Calculated properties

Compound, Space group, Case, Functional, Remark, Result
cubic ordered Mg₀.₁₂₅Zn₀.₈₇₅Se, F4̄3m, "Ta dopant on a Mg site, an ordered alloy", r²SCAN with HSE06 band edges, a further charge may be stable, max. stable charge state q 3 e; lowest stable net charge 0.00 e
zircon-type hafnium(IV) silicate, -, Bi dopant on a Si site, r²SCAN with HSE06 band edges, a further charge may be stable; this method missed its lab check, max. stable charge state q 1 e
ferroelectric LiTaO3, R3c, Ba on Ta's site, DD-RSH-CAM, -, max. stable charge state q 3 e; lowest stable net charge -3 e
Zn2SnO4, P4122, interstitial Cu, HSE06 hybrid DFT, a lower state may be missing; this method missed its lab check, max. stable charge state q 2 e; lowest stable net charge 0.00 e